We ran PET-OMat-S (machine-learned potential) on BEr3Pb [#221] and found that its V/N is 24.7 A^3/atom.

We ran PET-OMAD-S (machine-learned potential) on CGeSi4Sn2 [#1] (Cm ordering, 67% unlike pairs) and found that its energy difference ΔE with respect to the Cm arrangement having 100% dissimilar-atom pairs is -3.548 meV/atom.

We ran AM05 on N5Sc4Zr [#87] and found that its electronic DOS in a window of about ±0.2 eV centered on the Fermi energy is 0.144 states/eV per atom.

When NiSi4Ta2Zr [#25] (at 3 GPa) is calculated with HSE12s, the V/N is 14.8 A^3/atom.

We ran GGA-PBEsol on CoNiB [Aem2] (-0.75% biaxial strain in the (100) plane) and found that its unit-cell parameter a is 7.009 Å, its unit-cell edge length b is 4.118 Å, its c lattice constant is 6.921 Å, its ρ_calc is 8.542 g cm⁻³, its nearest-neighbor distance averaged over all atoms is 2.086 Å and its shortest B–X distance (X in the first shell) is 2.059 Å.

When BaBiFSe2 [#129] (+1% uniaxial strain parallel to [110]) is calculated with HSE (remark: doubtful: two programs disagree under PBEsol), the harmonic average of the effective mass of holes over crystal directions is 0.252 m_0.

We ran r²SCAN on AgSbTl2 [#38] and found that its V/N is 29.2 A^3/atom.

When Sr2ScBiSn2O9 [Cmmm] is calculated with MS2 (remark: doubtful: it includes the strain energy of another functional's geometry), the ΔE_f is -2.38 eV/atom.